Simulation summary

LAK on r2SCAN geometries gives an O atom (bonded to 1 In, 1 Ga and 2 Zn at 1.90 to 2.17 Å) in amorphous InGaZnO4 (cooled at 270 K/ps) (defect-free, quenched sample 2) (remark: such values missed their lab check; a learned potential made the glass) a ¹⁷O C_Q of 2.65 MHz.